Formula	Symmetry	Case	Theory	Remark	Surface energy per unit area [J/m^2]	experimental value
Mg3RhPt2In3 (10-10) surface	P-62m	13.3 Å thick	DFT-r2SCAN	doubtful: it includes the strain energy of another functional's geometry	1.15	-
Se (111) surface	Pm-3m	6.4 Å thick	vdW-DF3-opt1	-	0.89	Se (P3121): mean surface energy = 0.291 J/m² (sessile drop)
SrGa2Al (001) surface	Pnma	17.2 Å thick	r²SCAN+SOC	doubtful: it includes the strain energy of another functional's geometry	0.85	-
LaCu2InGe (100) surface	P4/nmm	8.5 Å thick	PET-OMAD-S (machine-learned potential)	-	1.07	-
MgCd4S2Te3	R3m	(11-20) surface, 4.4 Å film	DFT-PBEsol	-	0.24	-
V5Ni	Cmmm	(010) surface, 12.0 Å film	MEAM (force field)	-	2.24	-
Ba2N	R-3m	(11-20) surface, 3.9 Å film	DFT (LDA)	doubtful: it includes the strain energy of another functional's geometry	0.27	-
Sc5Sb4Te (001) surface	I4/m	11.6 Å thick	PET-OMat-S (machine-learned potential)	-	0.44	-
NaInSe2 (11-20) surface	R-3m	9.9 Å thick	DFT-r2SCAN	-	0.47	-
ZrPdNiSn	F-43m	(110) surface, 4.5 Å film	DFT (LDA)	doubtful: it includes the strain energy of another functional's geometry	1.61	-
HfPdCu (110) surface	I4mm	11.9 Å thick	PET-MAD-S 1.6 (machine-learned potential)	-	1.67	-
Zr6GaBi2 (10-10) surface	P-62m	6.6 Å thick	DFT-HSE06	doubtful: it includes the strain energy of another functional's geometry	1.50	-
InGa2BAs4 (11-20) surface	R3m	5.9 Å thick	DFT-r2SCAN	-	0.47	-
Sr4Mg3	I4/mmm	(101) surface, 8.1 Å film	vdW-DF3-opt2	doubtful: it includes the strain energy of another functional's geometry	0.56	-
rhombohedral NaN3 (10-10) surface	-	10.5 Å thick	DFT (LDA)	doubtful: it includes the strain energy of another functional's geometry	0.52	-
Ag3Zn3Al (0001) surface	P6_3/m	8.9 Å thick	DFT-HSE06	doubtful: it includes the strain energy of another functional's geometry	0.82	-
TiBi2 (100) surface	Fddd	8.6 Å thick	r²SCAN+SOC	doubtful: it includes the strain energy of another functional's geometry	0.62	-
WCo3 (100) surface	Pmmn	6.1 Å thick	DFT-r2SCAN	-	2.77	-
Na6AsBi (11-20) surface	P-6m2	10.5 Å thick	PET-MAD-S 1.6 (machine-learned potential)	-	0.37	-
TiV4Pt5	P4/mmm	(110) surface, 5.7 Å film	SevenNet-l3i5 (machine-learned potential)	-	2.12	-
Co3Ag2Cu2 (100) surface	I4mm	4.0 Å thick	BLYP	doubtful: it includes the strain energy of another functional's geometry	1.20	-
CaSn2 (11-20) surface	R-3m	8.8 Å thick	DFT (LDA)	doubtful: it includes the strain energy of another functional's geometry	0.90	-
NaZr2AsTe2 (11-20) surface	R-3m	7.9 Å thick	DFT-PBEsol	-	0.86	-
ordered CdS0.75Se0.25 (010) surface	C2/m	9.6 Å thick	BEEF-vdW	doubtful: it includes the strain energy of another functional's geometry	0.63	-